Q: What does rMS-RPBEl give for Zn₄Hg₂Se₄TeS in Cm (remark: doubtful: it includes the strain energy of another functional's geometry)?
A: The ΔH_f is -0.4 eV atom⁻¹.

Q: What does HSE06 give for EuAg2Si2 in I4/mmm?
A: The ΔH_f is -0.3 eV atom⁻¹.

Q: What does PBEsol give for LiAuAl₂S₄ in I-4?
A: The cell volume per atom is 20 Å^3/atom.

Task: estimate the PBEsol result for Na₂HgSnSeS₃ in P1.
Answer: mean S–neighbor distance (4 nearest neighbors) 2.620 Å

Q: What does PBEsol give for Sc₂HfZn₆ in P6/mmm?
A: The wavenumber of the lowest-lying optical phonon at the Brillouin zone centre (negative if imaginary) is 94.39 cm^-1.

Task: estimate the r2SCAN result for MoPt₄ in I4/m.
Answer: ρ_0 × λ (∥ c) 12.43 10⁻¹⁶ Ω m²

Task: estimate the LDA result for SrPtAl in P-62m.
Answer: DOS within ~0.2 eV of E_F 0.496 states/eV per atom

Task: estimate the LC-ωPBE result for AlBP₂ in Pmn2₁ (+2.25% uniaxial strain along [100]).
Answer: calculated energy band gap 6.0 eV

Task: estimate the rVV10 result for InGeCrF₆ in P3 (-0.75% uniaxial strain along [11-20]).
Answer: magnetic moment per atom 0.3 μ_B/atom

Q: What does BLYP give for YScO3 in Pnma?
A: The cell volume per atom is 13 Å^3/atom.

Q: What does CAM-B3LYP give for ordered In₀.₅Ga₀.₂₅Al₀.₂₅As in R3m?
A: The calculated energy band gap is 3.1 eV.

Q: What does HSE06 give for ZrCuIn in P6₃mc?
A: The C33 is 161.1 GPa, the C44 is 80.86 GPa, the Hill-averaged Poisson ratio is 0.242, the polycrystalline longitudinal sound velocity is 4.996 km/s, the transverse elastic wave velocity in the polycrystal is 2.916 km/s and the elastic Debye temperature θ_D is 360.4 K.

Task: estimate the SevenNet-0+D3(BJ) (machine-learned potential) result for SrCaCdAsP in Cmc2₁.
Answer: ΔH_f -1.0 eV atom⁻¹

Task: estimate the HSE06 result for ThOsH₆ in R-3m.
Answer: calculated lowest direct bandgap 3.689 eV

Task: estimate the MS1 result for TiFe₄Pd in F-43m (remark: doubtful).
Answer: ΔH_f -0.2 eV atom⁻¹

Q: What does HSE06 give for MgZn₆O₇ in R3m?
A: The calculated energy band gap is 2.6 eV.

Task: estimate the PBEsol result for Na₃SrCa₂AsSb₂ in Amm2 (remark: doubtful).
Answer: average high-frequency dielectric constant 9.626 and direction-averaged n(0) 3.103

Q: What does PET-MAD-S 1.6 (machine-learned potential) give for YZrPSe in R3m?
A: The wavenumber of the lowest-lying optical phonon at the Brillouin zone centre (negative if imaginary) is 144.9 cm^-1.

Q: What does PBEsol give for ordered MgTe₀.₂₅Se₀.₇₅ in P-43m?
A: The static ε_r is 7.

Task: estimate the HSE06 result for CaNiPt₂Al₂ in Cmmm.
Answer: bulk modulus B 133 GPa

Q: What does PET-OMAD-S (machine-learned potential) give for ZrAu2Ga in I4/mmm?
A: The wavenumber of the lowest-lying optical phonon at the Brillouin zone centre (negative if imaginary) is 87.51 cm^-1.

Task: estimate the PBEsol result for LiAgAl₂S₄ in I-4.
Answer: conduction-band effective mass 0.27 m_0

Task: estimate the PET-OMat-S (machine-learned potential) result for ordered SnGe₁.₅Si₀.₅N₄ in R3m.
Answer: cell volume per atom 11 Å^3/atom

Task: estimate the r2SCAN result for Ce₂AuZnSi₂ in P-6m2 (remark: doubtful: the cell isn't fully relaxed).
Answer: ΔH_f -0.7 eV atom⁻¹